DFT results

| crystal | case | functional | shortest distance from the molecule's C to the surface's Ti [Å] | height of the precursor's Mo above the undisturbed layer's top heavy atom [Å] | net Bader charge of the adsorbed molecule [e] |
|---|---|---|---|---|---|
| clean TiN(100) | Mo(C6H6)2 adsorbed on a full inhibitor layer of aniline (bound by aniline → C6H6N* + ½ H2; 4.5 per nm²), less one molecule per cell,, 1.78 nm² surface unit cell | r²SCAN+rVV10 | 2.79 | -1.2 | 0.09 |